Calculated properties

Crystal & Symmetry & System & Method & Remark & Computed smallest direct gap [eV] \\
\hline
TiSnO$_4$ & I-4m2, tetragonal & (001) biaxial strain, ε = +3% & M08-HX & - & 7.554 \\
Cs$_2$RbAlF$_6$ & Fm-3m, cubic & - & DD-r2SCANH & - & 12.45 \\
MgInAlSe$_4$ & I-4, tetragonal & (110) biaxial strain, ε = +1.5% & HSE06 & - & 2.759 \\
Li$_2$Ba$_2$ZrS$_5$ & C2/m, monoclinic & (001) biaxial strain, ε = +0.5% & TASK & - & 2.216 \\
BaSrCdBr$_6$ & Imm2, orthorhombic & - & RS-DDH+SOC & - & 4.132 \\
NaAgF$_6$ & R-3, rhombohedral & - & HSE06 & - & 3.633 \\
TlScF6 & R-3 & at 15 GPa & PBEsol & - & 4.156 \\
Sr$_2$AuP & R-3m, rhombohedral & - & LDA & - & 0.417 \\
Ga$_3$NP$_2$ & Imm2, orthorhombic & (001) biaxial strain, ε = +1.6% & B1WC & - & 1.217 \\
BSeF & R3m & - & HSE06+D3(BJ) & - & 5.143 \\
Na$_2$Be$_2$PAs & P-6m2, hexagonal & - & HSE06 & - & 2.229 \\
Ge6SSeTe4 & #156 & -1% biaxial strain in the (0001) plane & HSE06 & - & 0.959 \\
BaSi$_6$N$_8$O & Imm2, orthorhombic & external pressure of 6 GPa & B3LYP & - & 6.222 \\
B$_2$PAs & I-42d, tetragonal & -1.5% [110] uniaxial strain & r2SCAN & - & 1.437 \\
ScAlN2 & P3m1 & -1.6% biaxial strain in the (0001) plane & MS0 & - & 3.385 \\
AgCdInSe3 & Cm & - & HSE06 & - & 0.752 \\
Ag$_2$HgBr$_2$I$_2$ & P1, triclinic & biaxially strained by +1.5% in the (010) plane, cell otherwise fixed & HSE06 & - & 2.323 \\
Zn3SSeTe & #8 & +3.38% shear strain between [001] and [010] & r2SCANh & - & 2.182 \\
Mg$_6$S$_5$ & C2/m, monoclinic & - & HSE06 & - & 1.937 \\
LaYV$_2$O$_8$ & I-4, tetragonal & (100) biaxial strain, ε = -2% & HSE06 & - & 4.460 \\
SnSi$_3$ & P-4m2, tetragonal & external pressure of 1 GPa & LDA & doubtful: the gap is so narrow that the bands may be crossed or inverted & 0.406 \\
ZrPt$_2$S$_5$Se & P3m1, trigonal & - & HISS & - & 2.037 \\
Li$_2$GeMoN$_4$ & I-4, tetragonal & - & DD-RSH-CAM & - & 3.566 \\
Sr$_4$SnS$_5$ & I4/mmm, tetragonal & - & HSE06 & - & 1.211 \\